[PBEsol ΔSCF on r²SCAN+rVV10 geometries] Ru(0001) with one fcc-bound H atom per top-layer Ru atom, surface Ru atom (bonded to 12 Ru; 2.1 Å below the surface's top heavy atom; one of 16 alike): Ru 3d5/2 XPS peak position on a Fermi-referenced binding-energy scale calibrated with one measured line = 280.09 eV, ruthenium 3d5/2 core-electron binding energy shift (ΔCEBE) from the same level in the substrate = 0.10 eV
[PBEsol ΔSCF on r²SCAN+rVV10 geometries] bare RuAl(110) surface, surface Ru atom (bonded to H, 6 Al and 4 Ru; 0.1 Å above the adsorbate-free surface's top heavy atom; one of 2 alike) beside intact adsorbed SiMe3(NHSiMe3), surface concentration Γ = 1.00 nm⁻² (remark: its lab check passed, but had no case like this; its calibration, in a metal, may not carry over; at best metastable, as a reacted form is lower): Ru 3d5/2 XPS peak position on a Fermi-referenced binding-energy scale calibrated with one measured line = 278.64 eV